Calculated properties

wurtzite-structure GaN with 16.7% of its cation sites occupied by Sb, σ = 0, single SQS configuration, Ga40Sb8N48; HSE06 (remark: not checked against measurements); static permittivity perpendicular to c (at fixed strain) 16.26; static permittivity along c (at fixed strain) 16.81
wurtzite AlN with Li on 4.17% of the cation sites and P on 4.17% of the cation sites, stress-free, one quasi-random Al44Li2P2N48 cell; r²SCAN; static permittivity perpendicular to c (at fixed strain) 8.07; static permittivity along c (at fixed strain) 9.60
wurtzite-structure Al0.83Sc0.17N with 16.7% of its cation sites occupied by La, σ = 0, single SQS configuration, Al32Sc8La8N48; HSE06; static permittivity perpendicular to c (at fixed strain) 11.97; static permittivity along c (at fixed strain) 14.50
wurtzite-phase Al0.67Sc0.33N in which arsenic occupies 4.17% of the anion positions, σ = 0, single SQS configuration, Al32Sc16N46As2; r²SCAN; static permittivity perpendicular to c (at fixed strain) 10.04; static permittivity along c (at fixed strain) 12.86
wurtzite-structure AlN with 41.7% of its cation sites occupied by Y, σ = 0, single SQS configuration, Al28Y20N48; r²SCAN; static permittivity perpendicular to c (at fixed strain) 11.23; static permittivity along c (at fixed strain) 14.46
wurtzite-structure Al0.75Sc0.25N with 8.33% of its cation sites occupied by Ga, (0001) thin film under 0% biaxial strain, one quasirandom Al32Sc12Ga4N48 supercell; r²SCAN (remark: not checked against measurements); static permittivity perpendicular to c (at fixed strain) 9.23; static permittivity along c (at fixed strain) 11.99
wurtzite-structure ZnO with 16.7% of its cation sites occupied by Mg, (0001) thin film under -3% biaxial strain, one quasirandom Zn40Mg8O48 supercell; LDA (remark: not checked against measurements); static permittivity perpendicular to c (at fixed strain) 8.05; static permittivity along c (at fixed strain) 8.55
wurtzite GaN with Fe on 25% of the cation sites, stress-free, one quasi-random Ga36Fe12N48 cell; r²SCAN (remark: not checked against measurements; the gap is narrow, which makes responses unsure; an electronic state is unsure); static permittivity perpendicular to c (at fixed strain) 11.02; static permittivity along c (at fixed strain) 12.44